Computed values

## TiTeHBr (R3m)
r2SCAN+D3(BJ) results
harmonic mean of the directional hole effective masses: 0.949 m_0

## Sr2Mn2OTe2F2 (I4/mmm)
HISS results
remark: doubtful
harmonic mean of the directional hole effective masses: 0.605 m_0

## triclinic AuPbAsO4 (P-1)
BLYP results
remark: doubtful
harmonic mean of the directional hole effective masses: 1.566 m_0

## monoclinic ordered NaAlS0.5Se1.5 (C2)
TASK results
harmonic mean of the directional hole effective masses: 1.538 m_0

## orthorhombic PbHgS2 (Pmc21)
MVS results
remark: doubtful
harmonic mean of the directional hole effective masses: 0.914 m_0

## orthorhombic BeCd2Zn2Te5 (Imm2)
DFT-r2SCAN results
harmonic mean of the directional hole effective masses: 0.251 m_0

## triclinic Y4Lu2WO12 (P-1)
DFT-PBEsol results
remark: doubtful
harmonic mean of the directional hole effective masses: 2.115 m_0

## Hg2V2O7 (C2/m)
DFT-PBEsol results
harmonic mean of the directional hole effective masses: 1.573 m_0

## cubic FrCsAgAlCl6 (F-43m)
DFT-r2SCAN results
remark: doubtful
harmonic mean of the directional hole effective masses: 1.341 m_0

## Cd2PtO4 (Pbam)
DFT-r2SCAN results
harmonic mean of the directional hole effective masses: 1.226 m_0

## orthorhombic FrAuSe (Cmcm)
MS1 results
remark: doubtful
harmonic mean of the directional hole effective masses: 0.269 m_0

## YLiSSe (Cmm2)
DFT-r2SCAN results
harmonic mean of the directional hole effective masses: 0.492 m_0